Simulation summary

Calculations on F-43m AgI(100) on P21/c TaON(11-1) with r2SCAN+rVV10 with HSE06 band edges yield a band offset VBM(AgI) − VBM(TaON) of 1.63 eV and a band offset CBM(AgI) − CBM(TaON) of 0.828 eV.